{"compound": "TiSi", "space_group": "No. 63", "method": "rSCAN", "electronic DOS in a window of about ±0.2 eV centered on the Fermi energy [states/eV per atom]": 0.357, "mean Fermi velocity ⟨v_F⟩ [10⁵ m/s]": 3.383}
{"compound": "infinite-layer CuSrO2", "space_group": "No. 123", "system": "applied [110]–[001] shear of +6.75%", "method": "vdW-DF-cx", "electronic DOS in a window of about ±0.2 eV centered on the Fermi energy [states/eV per atom]": 0.186, "mean Fermi velocity ⟨v_F⟩ [10⁵ m/s]": 6.562, "E(ε) − E(0) [meV per atom]": 11.27, "shear stress [GPa]": 4.043}
{"compound": "NiPd2RuGe2", "space_group": "No. 115", "system": "under uniaxial strain of +1% in the [001] direction", "method": "HISS", "electronic DOS in a window of about ±0.2 eV centered on the Fermi energy [states/eV per atom]": 0.429}
{"compound": "InCu2Sn3", "space_group": "No. 187", "method": "mBEEF", "electronic DOS in a window of about ±0.2 eV centered on the Fermi energy [states/eV per atom]": 0.398}
{"compound": "MoSi3C4", "space_group": "No. 8", "method": "PBEsol", "electronic DOS in a window of about ±0.2 eV centered on the Fermi energy [states/eV per atom]": 0.361}
{"compound": "CuLaP", "space_group": "No. 194", "method": "PBEsol", "remark": "doubtful: the average over energy may be far from the value at the Fermi level itself, and can even change the other way", "electronic DOS in a window of about ±0.2 eV centered on the Fermi energy [states/eV per atom]": 0.784}
{"compound": "TiZrC2", "space_group": "No. 164", "method": "PBEsol", "electronic DOS in a window of about ±0.2 eV centered on the Fermi energy [states/eV per atom]": 0.139, "G_VRH [GPa]": 168.9, "modulus of elasticity (Hill average) [GPa]": 412.8, "elastic stiffness c11 [GPa]": 453.8, "elastic stiffness c12 [GPa]": 147.2, "elastic stiffness c13 [GPa]": 152.5}
{"compound": "TaAgCu2", "space_group": "P4/mmm", "method": "rSCAN", "electronic DOS in a window of about ±0.2 eV centered on the Fermi energy [states/eV per atom]": 0.628, "mean Fermi velocity ⟨v_F⟩ [10⁵ m/s]": 4.980}